Computed values

formula; space group; case; theory; remark; result
NaBa3TaO6; R-3c, no. 167; vacant O site; DD-RSH-CAM; further charges may be stable; "transition level above valence band (+2/+1) 4.03 eV; transition level below conduction band (+2/+1) 2.31 eV; transition level above valence band (+1/0) 5.13 eV; transition level below conduction band (+1/0) 1.21 eV"
Li5NBr2; Immm; (011) surface, ending in LiBr over Li; r²SCAN; -; "outer atoms move out from slab middle (Br) -0.03 Å; outer atoms move out from slab middle (Li) -0.14 Å"
3C-silicon carbide; -; B at the C position paired with P at the Si position; HSE; shallow levels aren't counted; "highest stable charge 1 e; lowest stable charge 0 e"
SbSe2; C2/m, no. 12; As at the Se position, Wyckoff position 4i (0.39, 0, 0.93), at the chemical potential limit that most favours the defect; r2SCAN+rVV10 with HSE06 band edges; -; formation energy with Fermi level at valence band top (charge -1) 1.45 eV
ordered CdSiAs0.5P1.5; C2, no. 5; H in an interstitial position, at the chemical potential limit most favorable to the defect; r2SCAN with HSE06 band edges; -; "formation energy with Fermi level at valence band top (charge +1) 0.54 eV; formation energy with Fermi level at valence band top (charge -1) 3.00 eV"
Ta2NbW3Mo6; Immm, no. 71; (0 0 1) slab, TaWMo2-terminated, with NbWMo2 beneath; r²SCAN; -; work function 4.60 eV
Ag2HgGeSeS3; Cm, no. 8; vacant S site, site multiplicity 4, Wyckoff letter b, coordinates 0.37, 0.28, 0.25; r2SCAN with HSE06 band edges; further charges may be stable; emission width at 300 K (hole capture at charge +1) 0.37 eV
Nb3Te0.75Ga0.25; Pm-3n; random alloy; r²SCAN; -; volume 18.0 Å³ per atom